First-principles data

double perovskite YBa2SbO6 in Fm-3m, lutetium-for-yttrium substitution (Lu_Y), 1 of 4 replaced | DFT (PBEsol) | theoretical width of the largest electronic gap close to E_F 3.841 eV | theoretical HOMO-LUMO gap 3.841 eV
tetragonal Ir2LaMg4 in P4_2/mnm, (100) slab, 8.4-Å-thick slab | v2-sregTM | electronic density of states near the Fermi level (within about 0.2 eV) 0.381 states/eV per atom
D88 Zr5Si3 | HSE06 hybrid DFT | electronic density of states near the Fermi level (within about 0.4 eV) 0.338 states/eV per atom
trigonal Ba2SH2 in P-3m1 | HSE06 hybrid DFT | theoretical VBM–CBM gap 3.01 eV
monoclinic CuSr2P2O8 in C2/m, (001) slab, 12.6-Å-thick slab | DFT (PBEsol) (remark: not the ground state) | surface energy σ 0.38 J/m2
Sr2TlSbO6 in R-3, Pb substituting for Tl, 1 in 4 | DFT-LDA (remark: doubtful: it includes the strain energy of another functional's geometry) | energy of substitution -0.51 eV
orthorhombic Al2BaSe2Te2 in Cccm | Hartree-Fock | theoretical width of the largest electronic gap close to E_F 8.471 eV | theoretical HOMO-LUMO gap 8.471 eV
orthorhombic Mo2TaTi in Cmcm, (001) slab, 6.7-Å-thick slab | DFT (PBEsol) | vacuum work function 4.74 eV
Nb5W4 in I4/mmm, (110) surface, 13.7 Å film | DFT (PBEsol) | vacuum work function 4.65 eV
monoclinic CuMgCa in P2_1/c, indium-for-magnesium substitution (In_Mg), 1 of 8 replaced | r2SCAN meta-GGA | electronic density of states near the Fermi level (within about 0.4 eV) 0.523 states/eV per atom
monoclinic TaHf2Mg3N6 in C2/m, neutral hafnium vacancy (V_Hf), 36-atom host supercell, chemical potentials taken from the elemental phases | SOGGA (remark: doubtful: it includes the strain energy of another functional's geometry) | formation energy 6.33 eV
cubic Nb3Sb2Te5 in I-43m, sulfur-for-tellurium substitution (S_Te) (4-fold site), 1 of 20 replaced | N12 (remark: doubtful: it includes the strain energy of another functional's geometry) | energy of substitution 0.24 eV